Calculated properties

perovskite SrHfO3 with 4 Ca for Sr in 8 formula units, one quasi-random cell, stress-free
functional: DFT (LDA)
remark: not checked against measurements; the perovskite cell's tilts and polarity may come from its cation order
E − 0.5 E(perovskite SrHfO3) − 0.5 E(perovskite CaHfO3): 55.5 meV per formula unit